DFT results

2×1-reconstructed Ge(001), otherwise H-terminated, reaction SiHCl3(g) → SiHCl2* + Cl* (dissociative adsorption; SiHCl2 goes to the Ge atom and Cl to the Ga atom) at the two atoms of one dimer (bare Ge and bare Ga), 2.56 nm² supercell; transition-state theory on rev-vdW-DF2//r2SCAN+rVV10 (remark: r2SCAN+rVV10 missed its lab check on barriers); log10 of the gas-surface reaction rate in s⁻¹ per free site at a reactant gas pressure of 1 Torr and 300 °C -0.7; log10 of the gas-surface reaction rate in s⁻¹ per free site at a reactant gas pressure of 1 Torr and 400 °C -0.4; log10 of the gas-surface reaction rate in s⁻¹ per free site at a reactant gas pressure of 1 Torr and 500 °C -0.2; log10 of the rate constant in s⁻¹ from the adsorbed state at 300 °C 7.3; log10 of the rate constant in s⁻¹ from the adsorbed state at 400 °C 8.0; log10 of the rate constant in s⁻¹ from the adsorbed state at 500 °C 8.5
low-cristobalite SiO2(101) carrying 4.9 single (Q³) SiOH groups per 100 Å², reaction O-SiHCl(OH)* + H2O → O-SiH(OH)2* + HCl (co-reactant's ligand exchange; following O-H* + SiHCl3 → O-SiHCl2* + HCl and then O-SiHCl2* + H2O → O-SiHCl(OH)* + HCl; the grafted Si is bonded to one O of the surface), cell area 1.63 nm²; transition-state theory on RPBE//r2SCAN+rVV10 (remark: r2SCAN+rVV10 missed its lab check on barriers; a higher saddle may lie on the way; this method's largest rise lies between other states); log10 of the pseudo-first-order rate constant (s⁻¹) for reaction of a free site with the gas at 1 Torr and 100 °C -8.6; log10 of the pseudo-first-order rate constant (s⁻¹) for reaction of a free site with the gas at 1 Torr and 200 °C -6.6; log10 of the pseudo-first-order rate constant (s⁻¹) for reaction of a free site with the gas at 1 Torr and 300 °C -5.3; log10 of the pseudo-first-order rate constant (s⁻¹) for reaction of a free site with the gas at 1 Torr and 400 °C -4.3; log10 of the rate constant (s⁻¹) for reaction from the adsorbed state at 100 °C -1.9; log10 of the rate constant (s⁻¹) for reaction from the adsorbed state at 200 °C 1.0
dimerized Si0.5Ge0.5(100)-(2×1) with all dimer atoms singly capped by fluorine, etch step (*Si)GeF3 + HF(g) → *SiH + GeF4(g) (HF breaking the last Ge-Si back bond; once the site has reacted with 2 F2), at the Ge that starts bonded to F at 1.70, F at 1.76, F at 1.76, F at 2.27 and Si at 2.37 Å, whose 2.37 Å bond breaks, 1.22 nm² cell; transition-state theory on r2SCAN+rVV10 (remark: this method missed its lab check on barriers; one random arrangement of the alloy); log₁₀[r(1 Torr, 25 °C)/s⁻¹] for reaction from the gas phase (r per free site) -21.6; log₁₀[r(1 Torr, 250 °C)/s⁻¹] for reaction from the gas phase (r per free site) -11.3; log₁₀[r(1 Torr, 600 °C)/s⁻¹] for reaction from the gas phase (r per free site) -5.7; log10 of the rate constant in s⁻¹ for reaction from the adsorbed state at 25 °C -17.9; log10 of the rate constant in s⁻¹ for reaction from the adsorbed state at 250 °C -5.0; log10 of the rate constant in s⁻¹ for reaction from the adsorbed state at 600 °C 2.0
hydroxylated monoclinic HfO2(-111) surface bearing 2.3 terminal OH and 2.3 bridging OH per nm², reaction O-H* + GeBr4 → O-GeBr3* + HBr (first ligand exchange), cell area 1.31 nm²; transition-state theory on rev-vdW-DF2//r2SCAN+rVV10 (remark: r2SCAN+rVV10 missed its lab check on barriers; other bonds change too; the products lie above the transition state); log10 of the pseudo-first-order rate constant (s⁻¹) for reaction of a free site with the gas at 1 Torr and 200 °C 3.8; log10 of the pseudo-first-order rate constant (s⁻¹) for reaction of a free site with the gas at 1 Torr and 300 °C 3.2; log10 of the pseudo-first-order rate constant (s⁻¹) for reaction of a free site with the gas at 1 Torr and 400 °C 2.8; lg(k/s⁻¹) from an intermediate at 100 °C 5.0; lg(k/s⁻¹) from an intermediate at 200 °C 6.9; lg(k/s⁻¹) from an intermediate at 300 °C 8.1
clean GaSb(110), reaction AsH3(g) → AsH2* + H* (dissociative adsorption; AsH2 goes to the Ga atom and H to the Sb atom) at two bonded surface atoms (bare Ga and bare Sb), 1.58 nm² cell; transition-state theory on ωB97M-V//r2SCAN+rVV10 (remark: r2SCAN+rVV10 missed its lab check on barriers); log10 of the gas-surface reaction rate in s⁻¹ per free site at a reactant gas pressure of 1 Torr and 400 °C -2.7; log10 of the gas-surface reaction rate in s⁻¹ per free site at a reactant gas pressure of 1 Torr and 550 °C -1.6; log10 of the gas-surface reaction rate in s⁻¹ per free site at a reactant gas pressure of 1 Torr and 700 °C -0.9; log10 of the rate constant in s⁻¹ from the adsorbed state at 400 °C 2.8; log10 of the rate constant in s⁻¹ from the adsorbed state at 550 °C 4.6; log10 of the rate constant in s⁻¹ from the adsorbed state at 700 °C 5.9
bare Pt(111), reaction H2O → OH* + H* (dissociative adsorption), 1.07 nm² cell; transition-state theory on RPBE//r2SCAN+rVV10 (remark: r2SCAN+rVV10 missed its lab check on barriers; its electronic state is in doubt); log10 of the gas-surface reaction rate in s⁻¹ per free site at a reactant gas pressure of 1 Torr and 100 °C -10.5; log10 of the gas-surface reaction rate in s⁻¹ per free site at a reactant gas pressure of 1 Torr and 200 °C -7.8; log10 of the gas-surface reaction rate in s⁻¹ per free site at a reactant gas pressure of 1 Torr and 300 °C -6.0; log10 of the gas-surface reaction rate in s⁻¹ per free site at a reactant gas pressure of 1 Torr and 400 °C -4.7
(111) surface of germanium with every outermost atom terminated by a single hydrogen atom, etch step (*Ge)SiCl3 + HF(g) → *GeH + SiCl3F(g) (HF breaking the last Si-Ge back bond), cell area 1.25 nm²; transition-state theory on rev-vdW-DF2//r2SCAN+rVV10 (remark: r2SCAN+rVV10 missed its lab check on barriers); log₁₀[r(1 Torr, 25 °C)/s⁻¹] for reaction from the gas phase (r per free site) -21.1; log₁₀[r(1 Torr, 250 °C)/s⁻¹] for reaction from the gas phase (r per free site) -10.9; log₁₀[r(1 Torr, 600 °C)/s⁻¹] for reaction from the gas phase (r per free site) -5.3; log10 of the rate constant in s⁻¹ for reaction from the adsorbed state at 25 °C -15.1; log10 of the rate constant in s⁻¹ for reaction from the adsorbed state at 250 °C -3.7
H-covered Ge(001)-2×1, reaction GaCl3(g) + H* → GaCl2* + HCl(g) (exchange with a surface group; the two bonds swap partners) at a surface Sn atom next to Ge, 2.56 nm² cell; transition-state theory on HSE06-D3(BJ)//r2SCAN+rVV10 (remark: not checked against measurements); log10 of the gas-surface reaction rate in s⁻¹ per free site at a reactant gas pressure of 1 Torr and 300 °C 1.1; log10 of the gas-surface reaction rate in s⁻¹ per free site at a reactant gas pressure of 1 Torr and 400 °C 1.3; log10 of the gas-surface reaction rate in s⁻¹ per free site at a reactant gas pressure of 1 Torr and 500 °C 1.4; log10 of the rate constant in s⁻¹ from the adsorbed state at 300 °C 3.8; log10 of the rate constant in s⁻¹ from the adsorbed state at 400 °C 5.2; log10 of the rate constant in s⁻¹ from the adsorbed state at 500 °C 6.3
amorphous Si3N4 with NH2 and NH surface densities of 4.3 and 4.3 nm⁻², etch step (*N)2(*NH)Si(OH) + H2O(g) → (*N)(*NH)Si(OH)2 + *NH (H2O breaking the Si-N back bond (to *N)), central Si with r(Si–O) = 1.64 Å and r(Si–N) = 1.71, 1.79, 1.86 Å before reaction, scissile bond 1.86 Å, A_cell = 1.16 nm²; transition-state theory on RPBE//r2SCAN+rVV10 (remark: r2SCAN+rVV10 missed its lab check on barriers; a higher saddle may lie on the way; its edge-sharing tetrahedra may be unusually reactive; one patch of a glass that a learned potential made; one site of one small amorphous model; the surface is metastable, as it has a lower form); log₁₀[r(1 Torr, 250 °C)/s⁻¹] for reaction from the gas phase (r per free site) -12.5; log₁₀[r(1 Torr, 600 °C)/s⁻¹] for reaction from the gas phase (r per free site) -6.7; log10 of the rate constant in s⁻¹ for reaction from the adsorbed state at 25 °C -17.8; log10 of the rate constant in s⁻¹ for reaction from the adsorbed state at 250 °C -5.0; log10 of the rate constant in s⁻¹ for reaction from the adsorbed state at 600 °C 1.7
H-covered 4H-SiC(000-1) with bilayer steps, apart from the reacting sites, reaction H(g) + F* → HF(g) (abstraction by a radical) at a surface Si atom at a step's edge, neighbouring Si capped by H, 2.62 nm² simulation cell; transition-state theory on r2SCAN+rVV10 (remark: this method missed its lab check on barriers); log10 of the gas-surface reaction rate in s⁻¹ per free site at a reactant gas pressure of 1 Torr and 1100 °C 0.6; log10 of the gas-surface reaction rate in s⁻¹ per free site at a reactant gas pressure of 1 Torr and 1350 °C 1.5; log10 of the gas-surface reaction rate in s⁻¹ per free site at a reactant gas pressure of 1 Torr and 1600 °C 2.1
2×1-reconstructed Si(001), otherwise H-terminated, reaction SiF4(g) → SiF3* + F* (dissociative adsorption) at neighbouring atoms of two dimers in one row (bare Si and bare Si), 2.36 nm² supercell; transition-state theory on HSE06-D3(BJ)//r2SCAN+rVV10 (remark: r2SCAN+rVV10 missed its lab check on barriers); log10 of the gas-surface reaction rate in s⁻¹ per free site at a reactant gas pressure of 1 Torr and 400 °C 0.4; log10 of the gas-surface reaction rate in s⁻¹ per free site at a reactant gas pressure of 1 Torr and 600 °C 1.0; log10 of the gas-surface reaction rate in s⁻¹ per free site at a reactant gas pressure of 1 Torr and 800 °C 1.3; log10 of the gas-surface reaction rate in s⁻¹ per free site at a reactant gas pressure of 1 Torr and 1000 °C 1.6; log10 of the rate constant in s⁻¹ from the adsorbed state at 400 °C 8.4; log10 of the rate constant in s⁻¹ from the adsorbed state at 600 °C 9.2
bare tetragonal W2N(001), of the β-Mo2N type, etch step *W + *NH2 + HF(g) → *W-F + NH3(g) (HF turning NH2 into NH3; once the site has reacted with 2 HF), 1.46 nm² supercell; transition-state theory on RPBE//r2SCAN+rVV10 (remark: not checked against measurements; its electronic state is in doubt; the surface is metastable, as it has a lower form); log10 of the rate of passing over the activation barrier in s⁻¹ per available site, gas reactant at 1 Torr, 250 °C -0.3; log10 of the rate of passing over the activation barrier in s⁻¹ per available site, gas reactant at 1 Torr, 600 °C 1.0; log10 of the rate constant (s⁻¹) from the adsorbed state at 25 °C 4.1; log10 of the rate constant (s⁻¹) from the adsorbed state at 250 °C 8.1
otherwise H-covered InN(0001), reaction GeH4(g) + NH2* → NH(GeH3)* + H2(g) (exchange with a surface group; the two bonds swap partners) at a surface In atom, H on three top atoms in four, a neighbouring In bears H, 1.30 nm² cell; transition-state theory on HSE06-D3(BJ)//r2SCAN+rVV10 (remark: not checked against measurements; a lower path may exist; the saddle may be that of another motion; the surface rearranged as it relaxed); log10 of the gas-surface reaction rate in s⁻¹ per free site at a reactant gas pressure of 1 Torr and 400 °C 0.6; log10 of the gas-surface reaction rate in s⁻¹ per free site at a reactant gas pressure of 1 Torr and 550 °C 1.2; log10 of the gas-surface reaction rate in s⁻¹ per free site at a reactant gas pressure of 1 Torr and 700 °C 1.7; base-10 logarithm of the rate constant (s⁻¹) at 400 °C, with an intermediate as the initial state 3.0; base-10 logarithm of the rate constant (s⁻¹) at 550 °C, with an intermediate as the initial state 4.9; base-10 logarithm of the rate constant (s⁻¹) at 700 °C, with an intermediate as the initial state 6.2
clean AlAs(001) with the β form of the centred (4×4) reconstruction, reaction PH3(g) → PH2* + H* (dissociative adsorption) at the two atoms of one dimer (bare As and bare As), dimer in the middle of its block, 1.28 nm² surface cell; transition-state theory on rev-vdW-DF2//r2SCAN+rVV10 (remark: r2SCAN+rVV10 missed its lab check on barriers); log10 of the pseudo-first-order rate constant (s⁻¹) for reaction of a free site with the gas at 1 Torr and 400 °C -8.6; log10 of the pseudo-first-order rate constant (s⁻¹) for reaction of a free site with the gas at 1 Torr and 550 °C -6.4; log10 of the pseudo-first-order rate constant (s⁻¹) for reaction of a free site with the gas at 1 Torr and 700 °C -4.8; log10 of the rate constant (s⁻¹) for reaction from the adsorbed state at 400 °C -0.8
surface-fluorinated rutile TiO2(110) with F coverages of 5.2 nm⁻² (terminal) and 5.2 nm⁻² (bridging), etch step *TiF + HF(g) → *TiF-F + H (on 1 O) (HF splitting its H-F bond), 1.15 nm² supercell; transition-state theory on HSE06-D3(BJ)//r2SCAN+rVV10 (remark: not checked against measurements; sensitive to the slab's thickness; the surface is metastable, as it has a lower form); log10 of the rate of passing over the activation barrier in s⁻¹ per available site, gas reactant at 1 Torr, 25 °C -16.6; log10 of the rate of passing over the activation barrier in s⁻¹ per available site, gas reactant at 1 Torr, 250 °C -8.6; log10 of the rate of passing over the activation barrier in s⁻¹ per available site, gas reactant at 1 Torr, 600 °C -4.2; log10 of the rate constant (s⁻¹) from the adsorbed state at 25 °C -10.5; log10 of the rate constant (s⁻¹) from the adsorbed state at 250 °C -1.1
hydroxylated wurtzite ZnO(0001), with 5.6 bridging OH per nm², reaction O-ZnMe* + H2O → O-Zn(OH)* + CH4 (co-reactant's ligand exchange; following O-H* + ZnMe2 → O-ZnMe* + CH4; the grafted Zn is bonded to one O and one OH of the surface), 1.08 nm² cell; transition-state theory on ωB97M-V//r2SCAN+rVV10 (remark: r2SCAN+rVV10 missed its lab check on barriers; a lower path may exist; the barrier may be largely the molecule's release from another site; the polar slab has an unscreened field); log10 of the gas-surface reaction rate in s⁻¹ per free site at a reactant gas pressure of 1 Torr and 200 °C -1.8; log10 of the gas-surface reaction rate in s⁻¹ per free site at a reactant gas pressure of 1 Torr and 300 °C -1.3; log10 of the gas-surface reaction rate in s⁻¹ per free site at a reactant gas pressure of 1 Torr and 400 °C -0.9; log10 of the rate constant in s⁻¹ from the adsorbed state at 100 °C -4.9; log10 of the rate constant in s⁻¹ from the adsorbed state at 200 °C -1.2; log10 of the rate constant in s⁻¹ from the adsorbed state at 300 °C 1.3
non-crystalline HfOF2, ligand transfer F* + Al(CH3)3 → CH3* + AlF(CH3)2, which hands CH3 to a top Hf atom (originally bonded to 6 F), 1.39 nm² supercell; transition-state theory on rev-vdW-DF2//r2SCAN+rVV10 (remark: r2SCAN+rVV10 missed its lab check on barriers; a higher saddle may lie on the way; one site of one small amorphous model; the barrier may be largely the molecule's release from another site; the products lie above the transition state); log10 of the rate of passing over the activation barrier in s⁻¹ per available site, gas reactant at 1 Torr, 250 °C 3.9; log10 of the rate of passing over the activation barrier in s⁻¹ per available site, gas reactant at 1 Torr, 350 °C 3.1; log10 of the rate constant (s⁻¹) from the adsorbed state at 150 °C 6.4; log10 of the rate constant (s⁻¹) from the adsorbed state at 250 °C 7.6; log10 of the rate constant (s⁻¹) from the adsorbed state at 350 °C 8.3
hydroxylated α-Al2O3(0001) surface (15.3 bridging OH nm⁻²), reaction W(CO)6 → W(CO)5* + CO (neutral ligand's displacement), 1.37 nm² supercell; transition-state theory on r2SCAN+rVV10 (remark: not checked against measurements; a lower path may exist); log10 of the gas-surface reaction rate in s⁻¹ per free site at a reactant gas pressure of 1 Torr and 100 °C -15.5; log10 of the gas-surface reaction rate in s⁻¹ per free site at a reactant gas pressure of 1 Torr and 200 °C -12.0; log10 of the gas-surface reaction rate in s⁻¹ per free site at a reactant gas pressure of 1 Torr and 300 °C -9.7; log10 of the gas-surface reaction rate in s⁻¹ per free site at a reactant gas pressure of 1 Torr and 400 °C -8.0; log10 of the rate constant in s⁻¹ from the adsorbed state at 100 °C -8.7; log10 of the rate constant in s⁻¹ from the adsorbed state at 200 °C -4.1
non-crystalline GaF3, ligand transfer F* + SiCl2(CH3)2 → Cl* + SiFCl(CH3)2, which hands Cl to a top Ga atom (originally bonded to 5 F), 1.39 nm² supercell; transition-state theory on r2SCAN+rVV10 (remark: this method missed its lab check on barriers; one site of one small amorphous model); log10 of the rate of passing over the activation barrier in s⁻¹ per available site, gas reactant at 1 Torr, 150 °C 3.2; log10 of the rate of passing over the activation barrier in s⁻¹ per available site, gas reactant at 1 Torr, 250 °C 2.6; log10 of the rate of passing over the activation barrier in s⁻¹ per available site, gas reactant at 1 Torr, 350 °C 2.3; log10 of the rate constant (s⁻¹) from the adsorbed state at 150 °C 8.3; log10 of the rate constant (s⁻¹) from the adsorbed state at 250 °C 9.1; log10 of the rate constant (s⁻¹) from the adsorbed state at 350 °C 9.6
InP(110) surface without adsorbates, reaction MeOH → OMe* + H* (dissociative adsorption), 1.47 nm² supercell; transition-state theory on RPBE//r2SCAN+rVV10 (remark: r2SCAN+rVV10 missed its lab check on barriers); log10 of the gas-surface reaction rate in s⁻¹ per free site at a reactant gas pressure of 1 Torr and 100 °C -10.2; log10 of the gas-surface reaction rate in s⁻¹ per free site at a reactant gas pressure of 1 Torr and 200 °C -7.6; log10 of the gas-surface reaction rate in s⁻¹ per free site at a reactant gas pressure of 1 Torr and 300 °C -6.0; log10 of the gas-surface reaction rate in s⁻¹ per free site at a reactant gas pressure of 1 Torr and 400 °C -4.7; log10 of the rate constant in s⁻¹ from the adsorbed state at 100 °C -3.8; log10 of the rate constant in s⁻¹ from the adsorbed state at 200 °C -0.3
clean GaAs(110) surface, reaction SbH3(g) → SbH2* + H* (dissociative adsorption; SbH2 goes to the Ga atom and H to the As atom) at two bonded surface atoms (bare Ga and bare As), 1.35 nm² supercell; transition-state theory on RPBE//r2SCAN+rVV10 (remark: r2SCAN+rVV10 missed its lab check on barriers); log10 of the gas-surface reaction rate in s⁻¹ per free site at a reactant gas pressure of 1 Torr and 400 °C -4.4; log10 of the gas-surface reaction rate in s⁻¹ per free site at a reactant gas pressure of 1 Torr and 550 °C -3.1; log10 of the gas-surface reaction rate in s⁻¹ per free site at a reactant gas pressure of 1 Torr and 700 °C -2.2
otherwise H-covered diamond(110), reaction H(g) + F* → HF(g) (abstraction by a radical) at a surface C atom, a neighbouring C bears H, 1.07 nm² cell; transition-state theory on RPBE//r2SCAN+rVV10 (remark: r2SCAN+rVV10 missed its lab check on barriers); log10 of the gas-surface reaction rate in s⁻¹ per free site at a reactant gas pressure of 1 Torr and 700 °C 2.7; log10 of the gas-surface reaction rate in s⁻¹ per free site at a reactant gas pressure of 1 Torr and 900 °C 3.2; log10 of the gas-surface reaction rate in s⁻¹ per free site at a reactant gas pressure of 1 Torr and 1100 °C 3.6
non-crystalline AlOF, ligand transfer F* + CCl4 → Cl* + CFCl3, which hands Cl to a top Al atom (originally bonded to 4 F and 2 O), 1.39 nm² supercell; transition-state theory on HSE06-D3(BJ)//r2SCAN+rVV10 (remark: r2SCAN+rVV10 missed its lab check on barriers; a higher saddle may lie on the way; one site of one small amorphous model; the starting site has a lower form); log10 of the rate of passing over the activation barrier in s⁻¹ per available site, gas reactant at 1 Torr, 150 °C -8.7; log10 of the rate of passing over the activation barrier in s⁻¹ per available site, gas reactant at 1 Torr, 250 °C -6.7; log10 of the rate of passing over the activation barrier in s⁻¹ per available site, gas reactant at 1 Torr, 350 °C -5.4; log10 of the rate constant (s⁻¹) from the adsorbed state at 150 °C -3.7; log10 of the rate constant (s⁻¹) from the adsorbed state at 250 °C -0.6; log10 of the rate constant (s⁻¹) from the adsorbed state at 350 °C 1.5
H/In0.5Ga0.5P(001)-(2×2), reaction Zn(C2H5)2(g) + H* → ZnC2H5* + C2H6(g) (exchange with a surface group; the molecule's C atom bonds to the surface group's H atom, and the rest of the molecule stays on the surface) at a surface P atom, every dimer carrying one H, 1.28 nm² lateral cell; transition-state theory on HSE06-D3(BJ)//r2SCAN+rVV10 (remark: not checked against measurements; one random arrangement of the alloy); log10 of the pseudo-first-order rate constant (s⁻¹) for reaction of a free site with the gas at 1 Torr and 400 °C 2.2; log10 of the pseudo-first-order rate constant (s⁻¹) for reaction of a free site with the gas at 1 Torr and 550 °C 2.1; log10 of the pseudo-first-order rate constant (s⁻¹) for reaction of a free site with the gas at 1 Torr and 700 °C 2.1; log10 of the rate constant (s⁻¹) for reaction from the adsorbed state at 400 °C 7.4; log10 of the rate constant (s⁻¹) for reaction from the adsorbed state at 550 °C 8.3; log10 of the rate constant (s⁻¹) for reaction from the adsorbed state at 700 °C 9.0